Computed values

B2GP-PLYP-D3(BJ)//ωB97X-D3(BJ) run on dissociative attachment of a free electron to TeS2 (gas phase, products TeS⁻ and S) (remark: not checked against measurements) finished: reaction threshold energy from thermochemistry at 0 K = 0.61 eV
RPBE//r2SCAN+rVV10 run on Si(001) 2×1 surface, H-terminated away from the reaction site, with one P atom immediately beneath the site, reaction Ge2H6(g) → GeH3* + GeH3* (dissociative adsorption) at the two atoms of one dimer (bare Si and bare Si), 2.36 nm² cell (remark: not checked against measurements) finished: adsorption energy before reaction (negative if bound) = 0.36 eV, reaction energy relative to the separated reactants = -0.89 eV
r²SCAN run on amorphous Ga-Zn oxide (Ga:Zn = 2:1), Ga atom (bonded to 4 O; 2.77 Å from the defect) at an O vacancy (charge 0; the missing O was bonded to 3 Ga; nearest metals Ga at 1.6 Å, Ga at 1.7 Å, Ga at 2.4 Å, Ga at 2.8 Å and Zn at 3.1 Å) (remark: not checked against measurements; a learned potential made the glass; includes a lasting rearrangement of the glass; with the core hole its sign may differ) finished: initial-state contribution to the Ga 1s binding energy shift from the average over Ga atoms in the defect-free film = 0.13 eV, initial-state Ga 1s core-level binding energy shift relative to the same atom in the defect-free structure = 0.13 eV
LAK on r2SCAN geometries run on amorphous InGaZnO4 generated with a cooling rate of 270 K/ps, O atom (bonded to 1 In and 2 Zn; to 1 In and 3 Zn without the defect; 2.11 Å from the defect) at an O vacancy (charge +2; the missing O was bonded to 1 In, 1 Ga and 2 Zn; nearest metals In at 2.2 Å, Ga at 2.4 Å, Zn at 2.4 Å, Zn at 2.5 Å and In at 3.6 Å) (remark: such values missed their lab check; a learned potential made the glass) finished: nuclear quadrupole coupling constant C_Q of ¹⁷O = 4.61 MHz